Simulation summary

compound	symmetry	system	functional	DOS within ~0.2 eV of EF [states/eV per atom]	average Fermi velocity [10⁵ m/s]	DOS spin polarization near EF [%]	max. atomic spin moment ms [μ_B]
Co3Ni	P-6m2, No. 187	biaxial ε∥ = +1%, (0001) plane	WC	0.985	2.982	-68.06	1.690